First-principles data

MgMnSiO$_4$ (Pc, no. 7) by DFT (PBE) => formation energy -2.32 eV/atom
K2PtSb (Cmcm) by r²SCAN+rVV10 => formation energy -0.46 eV/atom